Calculated properties

Calculations on Sn substituting for In (site 4 of 4) in ScIn4N5 (space group Cm) (1 in 12) with r2SCAN meta-GGA yield a substitutional energy of 0.5 eV.
With r2SCAN+SOC, we obtain for lead substituting for bismuth in Sc$_4$C$_2$Bi (space group R$\bar{3}$m, no. 166) (substituted fraction x = 1/4) (remark: doubtful: it includes the strain energy of another functional's geometry) a substitutional energy of -0.1 eV.